OH-terminated α-cristobalite SiO₂(101), 4.9 single SiOH/nm², reaction O-Mo(NtBu)2(NMe2)* → O-Mo(NtBu)(NMe2)(NH)* + Me2C=CH2 (alkene elimination; following O-H* + Mo(NtBu)2(NMe2)2 → O-Mo(NtBu)2(NMe2)* + HNMe2; the grafted Mo is bonded to one O of the surface), 1.63 nm² surface cell by HSE06-D3(BJ)//r2SCAN+rVV10 (remark: not checked against measurements; a lower path may exist) → activation barrier (from an intermediate) 2.36 eV, reverse barrier (from an intermediate) 0.80 eV, overall barrier (largest rise from any state to a later one, desorption included) 2.46 eV
otherwise uncovered silicon (001) surface with 2×1 periodicity, reaction PHC(CH3)3* → PH* + H* + CH2C(CH3)2(g) (β-hydride elimination; the group's β H atom goes to a surface Si atom that is three or more bonds from its site) at the two atoms of one dimer (Si-PHC(CH3)3 and Si-H), 2.36 nm² surface cell by RPBE//r2SCAN+rVV10 (remark: not checked against measurements; the surface rearranged as it relaxed) → activation barrier 1.44 eV, reverse barrier (from the adsorbed products) 1.34 eV